Simulation summary

HISS run on N-Ga3 dangling bond near the polar Al0.25Ga0.75N/Si3N4 interfaces, 0.9 Å into the Al0.25Ga0.75N from interface 2, the N face, (000-1), of Al0.25Ga0.75N against Si3N4, total charge 0, reaction: N-H + H′2 → N-H′ + HH′ (remark: one path at one site in one model; an end point may not be fully relaxed; more than one step, with one saddle converged; not checked against measurements) finished: transition-state energy relative to the isolated neutral passivated site and gas-phase H2 = 1.76 eV